{"compound": "Ga2Rh4Mg5", "space_group": "#2", "method": "DFT-PBEsol", "volume per atom [Å3/atom]": 16.0}
{"compound": "ordered Hg0.6Zn0.4Te", "space_group": "#160", "method": "DFT-HSE06", "computed Eg^dir [eV]": 0.535}